Calculated properties

Q: What does PET-MAD-S 1.6 (machine-learned potential) give for KPtF$_3$ (Pm$\bar{3}$m, cubic) (remark: without LO-TO splitting)?
A: The maximum zone-center phonon frequency (no LO-TO splitting) is 454 cm-1.

Task: estimate the PET-MAD-S 1.6 (machine-learned potential) result for Ga$_3$Al$_4$P$_6$Sb (R3m, rhombohedral) (remark: without LO-TO splitting).
Answer: maximum zone-center phonon frequency (no LO-TO splitting) 472 cm-1

Q: What does MACE-MPA-0+D3(BJ) (machine-learned potential) give for C$_4$H$_7$I$_2$NS$_2$ (Cc, monoclinic) (at 10 GPa) (remark: without LO-TO splitting)?
A: The maximum zone-center phonon frequency (no LO-TO splitting) is 3130 cm-1.

Task: estimate the PET-MAD-S 1.6 (machine-learned potential) result for LaGa$_2$ (P6/mmm, hexagonal) (biaxial ε$_∥$ = -1.2%, (11$\bar{2}$0) plane) (remark: without LO-TO splitting).
Answer: maximum zone-center phonon frequency (no LO-TO splitting) 226 cm-1

Task: estimate the PET-MAD-S 1.6 (machine-learned potential) result for Sc$_2$Ru$_6$C (Fm$\bar{3}$m, cubic) (remark: without LO-TO splitting).
Answer: maximum zone-center phonon frequency (no LO-TO splitting) 573 cm-1

Task: estimate the PBEsol result for Zr$_3$CuAs (Cmcm, orthorhombic) (remark: without LO-TO splitting).
Answer: maximum zone-center phonon frequency (no LO-TO splitting) 328 cm-1

Task: estimate the SevenNet-0 (machine-learned potential) result for Pb2SnSTe2 (I4/mmm) (remark: without LO-TO splitting).
Answer: maximum zone-center phonon frequency (no LO-TO splitting) 203 cm-1

Q: What does r2SCAN+D3(BJ) give for C6H2B2Cl2O4 (P-1) (at 6 GPa) (remark: without LO-TO splitting)?
A: The maximum zone-center phonon frequency (no LO-TO splitting) is 3325 cm-1.